InPb₃Bi(112̄) [Cm] was studied in r2SCAN+rVV10, where its surface energy γ equals 0.45 J m⁻².
Within r2SCAN+rVV10, BTe(0001) [P6₃/mmc] is found to have a surface energy γ of 0.14 J m⁻².